crystal & space group & theory & result \\
\hline
RbGdCdTe$_3$ & Cmcm & r²SCAN+rVV10 & electron effective mass for density of states calculations 25 m₀; effective density of states for electrons at T = 300 K 3.2e+21 cm⁻³; spacing of the two lowest conduction bands in the spin channel of the CBM 0.00 eV; hole effective mass m$_p$* 0.55 m₀; hole density-of-states effective mass 0.81 m₀; effective density of states at the valence band edge at 300 K 1.8e+19 cm⁻³ \\
La$_4$SnSbO & Cmcm & r²SCAN+rVV10 & local magnetic moment on Sn -0.05 μ_B; local magnetic moment on O 0.03 μ_B \\